{"compound": "tetragonal TiZnN2", "space_group": "P4/nmm", "method": "r2SCAN", "density [g/cm³]": 4.80, "cohesive energy [eV/atom]": 4.97}
{"compound": "skutterudite-type FeAs3", "method": "r2SCAN", "density [g/cm³]": 6.49, "energy above competing phases [meV/atom]": 17, "cohesive energy [eV/atom]": 3.40, "states at Fermi level [per eV per atom]": 0.11}
{"compound": "monoclinic CoMn22B6", "space_group": "C2", "method": "r2SCAN", "density [g/cm³]": 6.87, "energy above competing phases [meV/atom]": 59, "cohesive energy [eV/atom]": 4.05, "states at Fermi level [per eV per atom]": 0.46}
{"compound": "monoclinic Ga2Ge", "space_group": "P2/m", "method": "r2SCAN", "density [g/cm³]": 5.65, "energy above competing phases [meV/atom]": 72, "cohesive energy [eV/atom]": 3.11, "states at Fermi level [per eV per atom]": 0.12}
{"compound": "hexagonal IrCr", "space_group": "P-6m2", "method": "r2SCAN", "density [g/cm³]": 14.76, "energy above competing phases [meV/atom]": 108, "cohesive energy [eV/atom]": 5.45, "states at Fermi level [per eV per atom]": 0.78}
{"compound": "orthorhombic Sn7GaV14Nb10H2", "space_group": "Pmm2", "method": "r2SCAN", "density [g/cm³]": 7.76, "energy above competing phases [meV/atom]": 60, "cohesive energy [eV/atom]": 4.87, "states at Fermi level [per eV per atom]": 0.61}
{"compound": "Na19Sm13Bi8O40", "space_group": "P1", "method": "r²SCAN+rVV10", "density [g/cm³]": 6.57, "energy above competing phases [meV/atom]": 42}
{"compound": "triclinic Mo12CoZn7Cd4O48", "space_group": "P1", "method": "r²SCAN+U", "density [g/cm³]": 5.85, "energy above competing phases [meV/atom]": 4}
{"compound": "La20Mn8AgC12Sb7", "space_group": "Fm-3m", "method": "PBEsol", "density [g/cm³]": 6.82, "energy above competing phases [meV/atom]": -4, "states at Fermi level [per eV per atom]": 0.53}
{"compound": "rhombohedral SnFe9", "space_group": "R-3m", "method": "r2SCAN", "density [g/cm³]": 7.76, "energy above competing phases [meV/atom]": 231, "cohesive energy [eV/atom]": 4.29, "states at Fermi level [per eV per atom]": 0.48}
{"compound": "triclinic Zn2GeN2", "space_group": "P1", "method": "r2SCAN", "density [g/cm³]": 6.24, "energy above competing phases [meV/atom]": 46, "cohesive energy [eV/atom]": 3.50, "states at Fermi level [per eV per atom]": 0.07}
{"compound": "Sr3LaWN5", "space_group": "P21/c", "method": "r2SCAN", "density [g/cm³]": 5.98, "energy above competing phases [meV/atom]": 44}
{"compound": "tetragonal FeCaGe", "space_group": "P4/nmm", "method": "r2SCAN", "density [g/cm³]": 4.65, "energy above competing phases [meV/atom]": 99, "cohesive energy [eV/atom]": 3.95, "states at Fermi level [per eV per atom]": 0.02}
{"compound": "monoclinic SiTeO5", "space_group": "P2_1/c", "method": "r²SCAN+rVV10", "density [g/cm³]": 5.84, "energy above competing phases [meV/atom]": 172, "cohesive energy [eV/atom]": 4.80}
{"compound": "Ti2CrSn4", "space_group": "P-1", "method": "r2SCAN", "density [g/cm³]": 6.89, "energy above competing phases [meV/atom]": 62, "cohesive energy [eV/atom]": 3.85, "states at Fermi level [per eV per atom]": 0.53}
{"compound": "orthorhombic Ti3YN5", "space_group": "Cmcm", "method": "r2SCAN", "density [g/cm³]": 5.23, "cohesive energy [eV/atom]": 6.45, "states at Fermi level [per eV per atom]": 0.02}
{"compound": "hexagonal MnScC2", "space_group": "P6_3/mmc", "method": "r2SCAN", "density [g/cm³]": 4.84, "energy above competing phases [meV/atom]": 6, "cohesive energy [eV/atom]": 6.00, "states at Fermi level [per eV per atom]": 0.28}
{"compound": "La3Si3Sb", "space_group": "Cmcm", "method": "r2SCAN", "density [g/cm³]": 5.45, "energy above competing phases [meV/atom]": 86, "cohesive energy [eV/atom]": 4.95, "states at Fermi level [per eV per atom]": 0.68}
{"compound": "hexagonal VNb2N3", "space_group": "P-6m2", "method": "r2SCAN", "density [g/cm³]": 7.56, "energy above competing phases [meV/atom]": 58, "cohesive energy [eV/atom]": 6.60, "states at Fermi level [per eV per atom]": 0.23}
{"compound": "monoclinic Ga7Ge2", "space_group": "C2/m", "method": "r2SCAN", "density [g/cm³]": 5.80, "energy above competing phases [meV/atom]": 36, "cohesive energy [eV/atom]": 3.03, "states at Fermi level [per eV per atom]": 0.18}
{"compound": "trigonal Pr2PtGeRu2O12", "space_group": "P312", "method": "r²SCAN+rVV10", "density [g/cm³]": 6.70, "energy above competing phases [meV/atom]": 12}
{"compound": "tetragonal Fe2TaAs3", "space_group": "I4/mmm", "method": "r²SCAN+rVV10", "density [g/cm³]": 8.63, "energy above competing phases [meV/atom]": 297, "cohesive energy [eV/atom]": 4.59, "states at Fermi level [per eV per atom]": 0.52}
{"compound": "monoclinic Zr3MnN5", "space_group": "C2/m", "method": "r2SCAN", "density [g/cm³]": 6.40, "energy above competing phases [meV/atom]": 116, "cohesive energy [eV/atom]": 6.34, "states at Fermi level [per eV per atom]": 0.13}
{"compound": "trigonal TiAlSc16Fe3Cu15O38N", "space_group": "P3", "method": "r²SCAN+U", "density [g/cm³]": 4.57, "energy above competing phases [meV/atom]": 52}